Relaxed structures from a DFT study of these cases, among others:
- the reaction N(surface) + 2 H2O(g) → 2 O(surface) + NH3(g) + 1/2 H2(g) on initially bare cubic TaN(100), after replacing 1.3 N per nm² by 2 O each
- the reaction N(surface) + O2(g) → 2 O(surface) + 1/2 N2(g) on initially bare cubic TaN(100), after replacing 1.3 N per nm² by 2 O each
- the removal of one surface atom as Ta(g) on initially bare cubic TaN(100), after replacing 1.3 N per nm² by 2 O each
- the removal of one surface atom as TaO2(g) on initially bare cubic TaN(100), after replacing 1.3 N per nm² by 2 O each
- the removal of one surface atom as NO(g) on initially bare cubic TaN(100), after replacing 1.3 N per nm² by 2 O each
- the removal of one surface atom as Ta(g) on bare cubic TaN(100)
- the reaction N(surface) + 2 H2O(g) → 2 O(surface) + NH3(g) + 1/2 H2(g) on initially bare cubic TaN(100), after replacing 2.6 N per nm² by 2 O each
- the reaction N(surface) + O2(g) → 2 O(surface) + 1/2 N2(g) on initially bare cubic TaN(100), after replacing 2.6 N per nm² by 2 O each

They can include metastable forms and reference structures, such as a clean host or a free molecule. Learned potentials proposed many of the starting structures, and made any amorphous part.

The surface at one coverage (N31O2Ta32, net moment 0.9 μB), relaxed in r2SCAN+rVV10 with the first 32 atoms held:
65
Lattice="8.7743 0 0 0 8.7743 0 0 0 26" pbc="T T F"
N 0 0 2
Ta 2.194 0 2
N 4.387 0 2
Ta 6.581 0 2
Ta 0 2.194 2
N 2.194 2.194 2
Ta 4.387 2.194 2
N 6.581 2.194 2
N 0 4.387 2
Ta 2.194 4.387 2
N 4.387 4.387 2
Ta 6.581 4.387 2
Ta 0 6.581 2
N 2.194 6.581 2
Ta 4.387 6.581 2
N 6.581 6.581 2
Ta 0 0 4.194
N 2.194 0 4.194
Ta 4.387 0 4.194
N 6.581 0 4.194
N 0 2.194 4.194
Ta 2.194 2.194 4.194
N 4.387 2.194 4.194
Ta 6.581 2.194 4.194
Ta 0 4.387 4.194
N 2.194 4.387 4.194
Ta 4.387 4.387 4.194
N 6.581 4.387 4.194
N 0 6.581 4.194
Ta 2.194 6.581 4.194
N 4.387 6.581 4.194
Ta 6.581 6.581 4.194
N 8.667 0.008 6.409
N 4.229 0.179 6.35
N 2.123 2.114 6.366
N 6.528 2.174 6.446
Ta 8.705 2.385 6.398
Ta 2.023 4.348 6.401
Ta 6.743 4.396 6.392
N 4.397 4.518 6.398
Ta 0.009 6.383 6.424
N 2.27 6.522 6.373
Ta 4.483 6.757 6.426
Ta 6.414 8.715 6.411
Ta 4.359 2.315 6.549
N 6.635 6.562 6.479
Ta 2.101 8.714 6.527
Ta 2.305 2.184 8.444
Ta 4.388 4.303 8.438
Ta 0.006 4.386 8.433
Ta 2.162 6.7 8.437
Ta 0.1 8.761 8.44
Ta 4.358 8.772 8.426
N 6.585 0.004 8.567
N 0.001 2.171 8.563
N 6.572 4.396 8.59
N 4.408 6.571 8.612
N 2.216 4.424 8.66
N 8.749 6.595 8.66
N 4.433 2.156 8.814
N 2.218 0.059 8.919
Ta 6.56 2.208 9.072
Ta 6.598 6.601 9.076
O 6.7 2.215 10.783
O 6.586 6.591 10.791

The surface at one coverage (N31O2Ta32, net moment 1.1 μB), relaxed in r2SCAN+rVV10 with the first 32 atoms held:
65
Lattice="8.7743 0 0 0 8.7743 0 0 0 26" pbc="T T F"
N 0 0 2
Ta 2.194 0 2
N 4.387 0 2
Ta 6.581 0 2
Ta 0 2.194 2
N 2.194 2.194 2
Ta 4.387 2.194 2
N 6.581 2.194 2
N 0 4.387 2
Ta 2.194 4.387 2
N 4.387 4.387 2
Ta 6.581 4.387 2
Ta 0 6.581 2
N 2.194 6.581 2
Ta 4.387 6.581 2
N 6.581 6.581 2
Ta 0 0 4.194
N 2.194 0 4.194
Ta 4.387 0 4.194
N 6.581 0 4.194
N 0 2.194 4.194
Ta 2.194 2.194 4.194
N 4.387 2.194 4.194
Ta 6.581 2.194 4.194
Ta 0 4.387 4.194
N 2.194 4.387 4.194
Ta 4.387 4.387 4.194
N 6.581 4.387 4.194
N 0 6.581 4.194
Ta 2.194 6.581 4.194
N 4.387 6.581 4.194
Ta 6.581 6.581 4.194
N 0.045 4.433 6.274
N 2.194 6.581 6.315
N 4.341 8.729 6.274
N 8.77 0.004 6.366
Ta 2.152 0.116 6.427
Ta 0.053 2.189 6.411
Ta 4.334 2.198 6.411
Ta 2.235 4.271 6.427
N 4.391 4.383 6.366
Ta 6.576 4.44 6.411
Ta 4.503 6.539 6.427
Ta 8.658 6.622 6.427
Ta 6.585 8.722 6.411
Ta 4.42 0.031 8.323
Ta 2.194 2.193 8.324
Ta 8.744 4.355 8.323
Ta 6.581 6.58 8.324
N 2.281 0.046 8.596
N 2.107 4.341 8.596
N 8.728 6.493 8.596
N 4.434 6.668 8.596
N 4.276 2.108 8.653
N 0.111 2.278 8.652
N 6.667 4.498 8.652
N 6.496 8.663 8.653
Ta 7.67 1.104 9.63
Ta 5.492 3.282 9.629
Ta 3.281 5.493 9.648
Ta 1.107 7.668 9.647
O 8.771 0.003 10.737
N 6.581 2.193 10.685
O 4.392 4.383 10.737
N 2.195 6.582 10.709

The surface at one coverage (N30O4Ta32, net moment 1.1 μB), relaxed in r2SCAN+rVV10 with the first 32 atoms held:
66
Lattice="8.7743 0 0 0 8.7743 0 0 0 26" pbc="T T F"
N 0 0 2
Ta 2.194 0 2
N 4.387 0 2
Ta 6.581 0 2
Ta 0 2.194 2
N 2.194 2.194 2
Ta 4.387 2.194 2
N 6.581 2.194 2
N 0 4.387 2
Ta 2.194 4.387 2
N 4.387 4.387 2
Ta 6.581 4.387 2
Ta 0 6.581 2
N 2.194 6.581 2
Ta 4.387 6.581 2
N 6.581 6.581 2
Ta 0 0 4.194
N 2.194 0 4.194
Ta 4.387 0 4.194
N 6.581 0 4.194
N 0 2.194 4.194
Ta 2.194 2.194 4.194
N 4.387 2.194 4.194
Ta 6.581 2.194 4.194
Ta 0 4.387 4.194
N 2.194 4.387 4.194
Ta 4.387 4.387 4.194
N 6.581 4.387 4.194
N 0 6.581 4.194
Ta 2.194 6.581 4.194
N 4.387 6.581 4.194
Ta 6.581 6.581 4.194
N 4.412 0.009 6.272
N 8.767 0.014 6.342
Ta 2.177 0.061 6.35
N 6.563 2.191 6.308
Ta 0.099 2.147 6.389
N 4.377 4.357 6.371
N 8.772 4.359 6.402
Ta 6.564 4.495 6.403
Ta 4.481 6.519 6.377
Ta 6.609 8.697 6.432
Ta 4.261 2.229 6.456
Ta 8.753 6.632 6.469
Ta 2.19 4.483 6.661
N 1.413 6.076 7.955
Ta 2.138 2.057 8.342
Ta 4.334 8.689 8.298
Ta 6.683 6.564 8.422
N 8.763 2.292 8.495
N 6.627 4.363 8.486
Ta 0.04 4.485 8.511
N 4.564 6.637 8.542
N 4.302 2.033 8.612
N 6.431 8.734 8.595
N 2.241 8.767 8.594
N 2.063 3.929 8.988
Ta 3.084 5.543 9.34
Ta 0.914 7.431 9.421
Ta 7.628 1.136 9.595
Ta 5.442 3.298 9.604
O 8.165 6.061 9.741
O 0.023 -0.001 10.528
O 4.337 4.542 10.482
O 2.115 6.576 10.621
N 6.558 2.234 10.684

The surface at one coverage (N28O8Ta32), relaxed in r2SCAN+rVV10 with the first 32 atoms held:
68
Lattice="8.7743 0 0 0 8.7743 0 0 0 26" pbc="T T F"
N 0 0 2
Ta 2.194 0 2
N 4.387 0 2
Ta 6.581 0 2
Ta 0 2.194 2
N 2.194 2.194 2
Ta 4.387 2.194 2
N 6.581 2.194 2
N 0 4.387 2
Ta 2.194 4.387 2
N 4.387 4.387 2
Ta 6.581 4.387 2
Ta 0 6.581 2
N 2.194 6.581 2
Ta 4.387 6.581 2
N 6.581 6.581 2
Ta 0 0 4.194
N 2.194 0 4.194
Ta 4.387 0 4.194
N 6.581 0 4.194
N 0 2.194 4.194
Ta 2.194 2.194 4.194
N 4.387 2.194 4.194
Ta 6.581 2.194 4.194
Ta 0 4.387 4.194
N 2.194 4.387 4.194
Ta 4.387 4.387 4.194
N 6.581 4.387 4.194
N 0 6.581 4.194
Ta 2.194 6.581 4.194
N 4.387 6.581 4.194
Ta 6.581 6.581 4.194
N 8.744 0.031 6.194
N 2.163 2.224 6.194
N 4.357 4.418 6.194
N 6.55 6.611 6.194
Ta 2.18 0.013 6.435
Ta 4.374 2.207 6.435
Ta 6.567 4.401 6.435
Ta 8.761 6.594 6.435
Ta 6.496 0.085 6.557
Ta 8.689 2.278 6.558
Ta 2.108 4.472 6.557
Ta 4.302 6.665 6.558
N 7.62 1.154 8.096
N 1.039 3.348 8.096
N 3.233 5.541 8.096
N 5.427 7.735 8.096
N 1.877 0.316 8.554
N 4.071 2.51 8.553
N 6.265 4.703 8.554
N 8.458 6.897 8.553
Ta 4.018 0.37 8.706
Ta 6.211 2.563 8.706
Ta 8.405 4.757 8.706
Ta 1.824 6.95 8.706
Ta 0.569 1.626 9.43
Ta 2.762 3.82 9.428
Ta 4.956 6.013 9.43
Ta 7.149 8.207 9.428
O 5.688 0.893 9.834
O 7.882 3.086 9.834
O 1.301 5.28 9.834
O 3.495 7.474 9.834
O 8.486 0.288 10.535
O 1.905 2.483 10.536
O 4.099 4.676 10.536
O 6.292 6.87 10.536

The surface at one coverage (N26O12Ta32, net moment 1.3 μB), relaxed in r2SCAN+rVV10 with the first 32 atoms held:
70
Lattice="8.7743 0 0 0 8.7743 0 0 0 26" pbc="T T F"
N 0 0 2
Ta 2.194 0 2
N 4.387 0 2
Ta 6.581 0 2
Ta 0 2.194 2
N 2.194 2.194 2
Ta 4.387 2.194 2
N 6.581 2.194 2
N 0 4.387 2
Ta 2.194 4.387 2
N 4.387 4.387 2
Ta 6.581 4.387 2
Ta 0 6.581 2
N 2.194 6.581 2
Ta 4.387 6.581 2
N 6.581 6.581 2
Ta 0 0 4.194
N 2.194 0 4.194
Ta 4.387 0 4.194
N 6.581 0 4.194
N 0 2.194 4.194
Ta 2.194 2.194 4.194
N 4.387 2.194 4.194
Ta 6.581 2.194 4.194
Ta 0 4.387 4.194
N 2.194 4.387 4.194
Ta 4.387 4.387 4.194
N 6.581 4.387 4.194
N 0 6.581 4.194
Ta 2.194 6.581 4.194
N 4.387 6.581 4.194
Ta 6.581 6.581 4.194
N 0.018 0.013 6.224
N 2.142 2.276 6.216
N 4.385 4.344 6.213
N 6.656 6.488 6.181
Ta 2.236 0.024 6.408
Ta 4.403 2.123 6.428
Ta 6.509 4.209 6.411
Ta 0.138 6.668 6.359
Ta 6.523 0.022 6.525
N 8.736 4.435 6.457
Ta 4.364 6.666 6.488
Ta 8.668 2.15 6.628
Ta 2.205 4.645 6.586
N 3.274 5.582 8.031
N 5.451 7.603 8.062
N 7.694 1.041 8.156
O 0.95 2.941 8.291
O 4.227 2.279 8.52
N 6.35 4.576 8.515
O 8.482 6.69 8.468
N 1.924 0.219 8.591
Ta 8.464 4.496 8.62
Ta 4.039 0.238 8.662
Ta 6.279 2.45 8.702
Ta 1.858 6.834 8.686
Ta 4.95 5.843 9.344
Ta 7.001 8.148 9.395
Ta 0.64 1.371 9.573
O 3.537 7.366 9.829
O 5.71 0.752 9.886
O 7.901 2.995 9.9
O 1.161 5.218 9.957
O 6.309 6.7 10.454
O 8.508 8.75 10.511
O 4.163 4.577 10.562
O 1.808 2.247 10.8
Ta 2.362 4.084 10.996
O 2.12 4.51 12.634

The surface at one coverage (N26O12Ta32, net moment 1.8 μB), relaxed in r2SCAN+rVV10 with the first 32 atoms held:
70
Lattice="8.7743 0 0 0 8.7743 0 0 0 26" pbc="T T F"
N 0 0 2
Ta 2.194 0 2
N 4.387 0 2
Ta 6.581 0 2
Ta 0 2.194 2
N 2.194 2.194 2
Ta 4.387 2.194 2
N 6.581 2.194 2
N 0 4.387 2
Ta 2.194 4.387 2
N 4.387 4.387 2
Ta 6.581 4.387 2
Ta 0 6.581 2
N 2.194 6.581 2
Ta 4.387 6.581 2
N 6.581 6.581 2
Ta 0 0 4.194
N 2.194 0 4.194
Ta 4.387 0 4.194
N 6.581 0 4.194
N 0 2.194 4.194
Ta 2.194 2.194 4.194
N 4.387 2.194 4.194
Ta 6.581 2.194 4.194
Ta 0 4.387 4.194
N 2.194 4.387 4.194
Ta 4.387 4.387 4.194
N 6.581 4.387 4.194
N 0 6.581 4.194
Ta 2.194 6.581 4.194
N 4.387 6.581 4.194
Ta 6.581 6.581 4.194
N 4.334 0.049 6.301
N 2.193 2.174 6.29
N 6.593 6.557 6.291
Ta 6.582 0.092 6.443
Ta 8.64 2.141 6.406
Ta 4.53 2.218 6.436
Ta 6.551 4.243 6.413
N 4.391 4.391 6.352
N 8.75 4.356 6.407
Ta 2.222 4.487 6.42
Ta 0.111 6.609 6.398
Ta 2.15 8.653 6.415
N 0.003 8.771 6.38
Ta 4.324 6.597 6.486
Ta 6.6 2.212 8.32
Ta 2.184 6.577 8.337
O 8.653 2.377 8.446
Ta 4.448 8.735 8.427
O 4.537 2.034 8.511
O 6.797 4.244 8.487
N 2.214 4.321 8.502
O 2.357 8.697 8.495
Ta 0.096 4.448 8.573
N 4.401 6.543 8.551
N 8.736 6.498 8.573
N 6.577 0.092 8.662
Ta 7.644 7.651 9.712
Ta 2.343 3.806 10.338
Ta 4.404 6.547 10.43
O 0.519 4.267 10.532
O 2.347 6.826 10.473
O 4.16 8.554 10.515
O 2.372 1.983 10.633
O 0.159 8.609 10.633
O 6.345 6.734 10.752
Ta 2.131 0.037 10.966
O 3.861 4.761 11.03
O 2.233 8.708 12.675

The surface at one coverage (N24O16Ta32, net moment 2.2 μB), relaxed in r2SCAN+rVV10 with the first 32 atoms held:
72
Lattice="8.7743 0 0 0 8.7743 0 0 0 26" pbc="T T F"
N 0 0 2
Ta 2.194 0 2
N 4.387 0 2
Ta 6.581 0 2
Ta 0 2.194 2
N 2.194 2.194 2
Ta 4.387 2.194 2
N 6.581 2.194 2
N 0 4.387 2
Ta 2.194 4.387 2
N 4.387 4.387 2
Ta 6.581 4.387 2
Ta 0 6.581 2
N 2.194 6.581 2
Ta 4.387 6.581 2
N 6.581 6.581 2
Ta 0 0 4.194
N 2.194 0 4.194
Ta 4.387 0 4.194
N 6.581 0 4.194
N 0 2.194 4.194
Ta 2.194 2.194 4.194
N 4.387 2.194 4.194
Ta 6.581 2.194 4.194
Ta 0 4.387 4.194
N 2.194 4.387 4.194
Ta 4.387 4.387 4.194
N 6.581 4.387 4.194
N 0 6.581 4.194
Ta 2.194 6.581 4.194
N 4.387 6.581 4.194
Ta 6.581 6.581 4.194
N 4.387 0.002 6.312
N 0.005 4.391 6.294
Ta 2.095 -0.001 6.377
Ta 6.751 0.057 6.387
N 2.186 2.192 6.359
N 6.577 2.182 6.374
Ta 4.358 2.304 6.39
Ta 6.411 4.317 6.387
Ta 2.316 4.384 6.373
Ta 4.34 6.415 6.394
N 2.207 6.582 6.365
N 6.556 6.57 6.398
Ta 0.026 6.716 6.426
Ta 0.016 2.11 6.465
Ta 0.013 0.021 8.341
Ta 4.394 4.381 8.355
O 4.537 6.486 8.446
O 2.184 0.012 8.504
N 0.021 2.165 8.471
O 2.277 4.526 8.474
O 6.457 4.595 8.465
Ta 6.668 6.582 8.478
O 6.678 8.653 8.476
O 4.181 2.283 8.586
N 8.715 6.607 8.661
Ta 3.217 1.068 9.659
Ta 1.193 5.518 9.661
Ta 8.713 2.28 10.309
O 4.355 4.66 10.411
O 8.539 0.228 10.491
O 6.284 6.96 10.45
O 4.462 0.034 10.624
O 2.341 6.637 10.564
O 1.959 1.893 10.693
O 6.857 2.106 10.698
O 0.308 4.202 10.65
Ta 6.58 0.176 11
Ta 4.331 6.438 10.96
O 6.641 0.052 12.699
O 4.385 6.384 12.668

The surface at one coverage (N24O16Ta32, net moment 2.1 μB), relaxed in r2SCAN+rVV10 with the first 32 atoms held:
72
Lattice="8.7743 0 0 0 8.7743 0 0 0 26" pbc="T T F"
N 0 0 2
Ta 2.194 0 2
N 4.387 0 2
Ta 6.581 0 2
Ta 0 2.194 2
N 2.194 2.194 2
Ta 4.387 2.194 2
N 6.581 2.194 2
N 0 4.387 2
Ta 2.194 4.387 2
N 4.387 4.387 2
Ta 6.581 4.387 2
Ta 0 6.581 2
N 2.194 6.581 2
Ta 4.387 6.581 2
N 6.581 6.581 2
Ta 0 0 4.194
N 2.194 0 4.194
Ta 4.387 0 4.194
N 6.581 0 4.194
N 0 2.194 4.194
Ta 2.194 2.194 4.194
N 4.387 2.194 4.194
Ta 6.581 2.194 4.194
Ta 0 4.387 4.194
N 2.194 4.387 4.194
Ta 4.387 4.387 4.194
N 6.581 4.387 4.194
N 0 6.581 4.194
Ta 2.194 6.581 4.194
N 4.387 6.581 4.194
Ta 6.581 6.581 4.194
N 2.181 2.187 6.322
N 4.387 4.382 6.345
N 8.767 4.362 6.337
N 6.57 6.587 6.306
N 4.397 0.022 6.379
Ta 6.644 0.18 6.376
Ta 4.514 2.23 6.427
Ta 8.666 2.188 6.427
Ta 6.599 4.304 6.446
Ta 2.169 4.488 6.354
Ta 0.077 6.554 6.42
Ta 2.139 8.584 6.422
N 0.002 8.762 6.381
Ta 4.246 6.561 6.467
Ta 6.564 2.223 8.327
O 6.465 0.115 8.418
O 2.161 4.4 8.428
Ta 2.088 6.551 8.376
O 8.698 2.127 8.529
O 6.795 4.373 8.504
O 0.015 6.304 8.454
N 4.296 6.458 8.503
O 2.411 8.616 8.515
Ta 4.434 8.629 8.506
N 4.461 2.03 8.572
Ta 3.179 3.196 9.487
Ta 7.643 5.544 9.945
O 6.788 1.954 10.435
Ta 0.006 2.326 10.442
Ta 4.254 6.366 10.394
O 1.954 2.236 10.476
O 2.404 6.524 10.486
O 4.984 8.275 10.505
O 3.949 4.321 10.65
O 7.864 7.278 10.682
O 6.028 5.582 10.841
O 8.617 4.205 10.858
Ta 6.884 0.048 11.277
O 8.694 0.886 11.583
O 6.397 8.651 12.911
